Simulation summary

With PBEsol, we obtain for AlCuTe2 in R3m a bulk modulus B0 of 56 GPa.